DFT results

## MnFe$_{4}$ intermetallic (space group Fmmm), (100) slab
r2SCAN results
specific surface energy: 2.0 J/m2

## Fe2Si (space group P-3m1), (0001) surface
r2SCAN results
specific surface energy: 1.8 J/m2